Simulation summary

Calculations on SiH₄(ads) → SiH₃(ads) + H(ads) over EtCp-precovered (1.9 per nm²) Ni/Si-terminated NiSi(111) (periodic surface cell of 1.54 square nanometres) with r2SCAN+rVV10//rev-vdW-DF2 (remark: the same calculation in rev-vdW-DF2 missed its lab check on clean surfaces' barriers; the saddle has no imaginary mode on a rigid slab; the clean surface's cell may differ in width; the clean surface's value is doubtful; it binds differently on the clean surface) yield an ETS(covered) − ETS(clean), both relative to the gas phase of -0.06 eV.